Calculated properties

HSE06 run on Sr2CaP4 (Fdd2) finished: calculated band gap = 1.49 eV
r2SCAN run on tetragonal MnNi6Ir (P4/mmm, tetragonal) finished: nearest neighbours (Ni–Ni) = 2.51 Å, nearest neighbours (Mn–Ni) = 2.52 Å, nearest neighbours (Ni–Ir) = 2.52 Å
HSE06 run on monoclinic MgMnGe2O6 (P21/c, monoclinic) finished: calculated least direct gap = 2.80 eV
r2SCAN+rVV10 run on monoclinic Cd(HSO4)2 (P21/c, monoclinic) finished: hole density of states mass = 14 m_e, effective density of valence states at 300 K = 1.3e+21 per cm³, distance to the next valence band = 0.00 eV